{"formula": "Hf₈Co₄As₃P", "sg": "Cm, monoclinic", "xc": "PET-OMat-S (machine-learned potential)", "lowest optical phonon at the zone centre (negative if imaginary) [cm⁻¹]": 80.37}
{"formula": "Ag₃CuSe₂", "sg": "R32, rhombohedral", "case": "-1.5% biaxial strain in the (11-20) plane", "xc": "HSE06", "calculated band gap [eV]": 0.49}
{"formula": "TaSn₃S₂Se₆", "sg": "P3m1, trigonal", "case": "at 1.5 GPa", "xc": "mBEEF", "density of states within about 0.4 eV of the Fermi level [states/eV per atom]": 0.188}
{"formula": "PdPt₂Al₄", "sg": "C2/m, monoclinic", "xc": "r2SCAN", "remark": "doubtful: it includes the strain energy of another functional's geometry", "formation energy [eV per atom]": -0.74}
{"formula": "tetragonal WB", "case": "+1% biaxial strain in the (110) plane", "xc": "r2SCAN", "strain normal to the (110) plane [%]": -0.577}
{"formula": "Ba₄ZnCuF₁₂", "sg": "C2/m, monoclinic", "xc": "PBEsol", "volume [Å³ per atom]": 14.9}
{"formula": "MnFe2Pt2Ni5", "sg": "P4/mmm", "xc": "r2SCAN", "lattice constant a [Å]": 2.650, "lattice constant c [Å]": 17.49, "density [g/cm³]": 11.49, "mean distance to the nearest neighbour [Å]": 2.538}
{"formula": "RhBiSe", "sg": "P2₁3, cubic", "case": "at 6 GPa", "xc": "B3PW91", "calculated band gap [eV]": 1.44}
{"formula": "VCrPt₆", "sg": "P4/mmm, tetragonal", "xc": "LDA", "remark": "doubtful: it includes the strain energy of another functional's geometry", "formation energy [eV per atom]": -0.30}
{"formula": "Ba₂GeS₃", "sg": "C2/c, monoclinic", "case": "on the lattice of Sr2GeS3", "xc": "r2SCAN", "onset of strong absorption (10 per μm) [eV]": 2.634, "reflectance at 589 nm [%]": 24.84, "refractive index at 589 nm": 2.987, "extinction coefficient at 589 nm": 0.001, "refractive index at 193 nm": 1.678, "extinction coefficient at 193 nm": 1.340}
{"formula": "HfZr₂Ru₄Ge₄", "sg": "Immm, orthorhombic", "xc": "HSE06", "formation energy [eV per atom]": -0.71}
{"formula": "TaNbSi₃C₅", "sg": "P3m1, trigonal", "case": "+2% uniaxial strain along [1-100], other dimensions held", "xc": "PBEsol", "density of states within about 0.2 eV of the Fermi level [states/eV per atom]": 0.333, "energy relative to the unstrained cell [meV/atom]": 5.639, "uniaxial stress, positive in tension [GPa]": 7.728}
{"formula": "SnGe₂SeTe₂", "sg": "I4/mmm, tetragonal", "xc": "B3LYP", "remark": "doubtful", "calculated smallest direct gap [eV]": 0.896}
{"formula": "Zn₄TaNbO₉", "sg": "P3c1, trigonal", "xc": "HSE06", "calculated smallest direct gap [eV]": 4.538}
{"formula": "BaPbHf₂O₆", "sg": "Pmm2, orthorhombic", "xc": "PBEsol", "bulk modulus [GPa]": 161}
{"formula": "HgPbTe₂", "sg": "P6₃mc, hexagonal", "xc": "PET-OMAD-S (machine-learned potential)", "remark": "without LO-TO splitting", "highest zone-center phonon [cm⁻¹]": 137}
{"formula": "La₂Au₃AlSn₄", "sg": "P4̄m2, tetragonal", "xc": "PBEsol", "formation energy [eV per atom]": -0.59}
{"formula": "Mg₅AgIn", "sg": "P4/mmm, tetragonal", "xc": "rSCAN", "calculated band gap [eV]": 0.00}
{"formula": "BaSrCo₂O₆", "sg": "P4/mmm, tetragonal", "case": "started as P4/mmm", "xc": "PBEsol", "magnetic moment [μB per atom]": 0.52}
{"formula": "Mn2S3", "sg": "R-3c", "case": "at 3 GPa", "xc": "LDA", "magnetic moment [μB per atom]": 0.00}
{"formula": "Ag3Au5Al6", "sg": "Amm2", "case": "at 10 GPa", "xc": "r2SCAN", "volume [Å³ per atom]": 15.3}
{"formula": "Mg2Mn2S3Se", "sg": "Cm", "case": "+1% uniaxial strain along [001]", "xc": "HSE06", "lattice constant a [Å]": 6.930, "lattice constant b [Å]": 4.044, "lattice constant c [Å]": 13.58, "density [g/cm³]": 2.961, "mean distance to the nearest neighbour [Å]": 2.458, "shortest distance from Mn to its first shell of neighbours [Å]": 2.444}
{"formula": "RuIrO₄", "sg": "Cmmm, orthorhombic", "case": "+2% uniaxial strain along [010]", "xc": "PET-OMat-S (machine-learned potential)", "energy relative to the unstrained cell [meV/atom]": 5.138, "uniaxial stress, positive in tension [GPa]": 7.499}
{"formula": "Ac₂SiBr₂", "sg": "P3̄m1, trigonal", "xc": "SCAN0", "calculated smallest direct gap [eV]": 1.694}
{"formula": "PtSe₂", "sg": "P6₃/mmc, hexagonal", "xc": "r2SCAN+rVV10", "formation energy [eV per atom]": 0.01}
{"formula": "orthorhombic ZnSiN₂", "sg": "Pna2₁, orthorhombic", "case": "+3% shear strain between [001] and [100]", "xc": "HSE06", "electron effective mass [electron masses]": 0.35}
{"formula": "C8H6Te2", "sg": "P21/c", "xc": "evGW@r2SCAN", "calculated band gap [eV]": 3.90}
{"formula": "WAs", "sg": "Pnma", "case": "on the lattice of WP", "xc": "HSE06", "calculated band gap [eV]": 0.00}
{"formula": "Hf5TaNbC3", "sg": "P3m1", "xc": "MACE-MPA-0 (machine-learned potential)", "lowest optical phonon at the zone centre (negative if imaginary) [cm⁻¹]": -56.18}
{"formula": "LuZrNO₂", "sg": "Imma, orthorhombic", "xc": "r2SCAN", "hole mass (harmonic mean over directions) [m_e]": 0.403, "median energy of the optical transitions [eV]": 6.596}
{"formula": "Pd₂Cu₃Ni₂", "sg": "R3m, rhombohedral", "xc": "SevenNet-0 (machine-learned potential)", "elastic constant C44 [GPa]": 41.46, "Poisson's ratio (Hill average)": 0.376, "longitudinal speed of sound in a polycrystal [km/s]": 4.894, "transverse speed of sound in a polycrystal [km/s]": 2.182, "elastic Debye temperature [K]": 313.4}
{"formula": "Pb₂Cd₄Se₃Te₃", "sg": "Cm, monoclinic", "xc": "CAM-B3LYP", "calculated band gap [eV]": 3.62}